Simulation summary

Task: estimate the r2SCAN result for S at the coincidence interface of Ir(111) with N-terminated wurtzite AlN(000-1) (one solute atom per 0.77 nm², matched at 4:3 surface cells, rotated by 30°, AlN strained by 1% and 1%) (remark: not checked against measurements; an idealized interface, with no sites tried inside the AlN).
Answer: energy change on moving the solute from a substitutional site in bulk Ir to the most stable segregation site -2.43 eV

Q: What does r2SCAN give for tungsten at the Σ5 (210)[001] symmetric tilt grain boundary in fcc iridium (Ir substitutional site, 2.8 Å off the boundary plane, 1 solute/0.83 nm²) (remark: this method missed its lab check)?
A: The solute binding energy relative to a substitutional site in bulk Ir, negative if bound is -0.11 eV.

Task: estimate the RPBE result for Ru at the coincidence interface of Ir(111) with N-terminated TiN(111) (one solute atom per 1.02 nm², matched at 16:13 surface cells, rotated by 13.9°, TiN strained by 0.8% and 0.8%) (remark: not checked against measurements; an idealized interface, with no sites tried inside the TiN).
Answer: energy change on moving the solute from a substitutional site in bulk Ir to the most stable segregation site 0.06 eV

Q: What does r2SCAN give for Cu at the Ir(111)/α-Al2O3(0001) coincidence interface with Al-terminated α-Al2O3 (solute on the most compressed Ir site, one per 0.77 nm², 3:1 cell match, 30° rotation, Al2O3 strain -1.1% and -1.1%) (remark: not checked against measurements; an idealized interface, with no sites tried inside the Al2O3; the cell's two interfaces act on each other across the thin layer)?
A: The solute binding energy relative to a substitutional site in bulk Ir, negative if bound is -0.42 eV.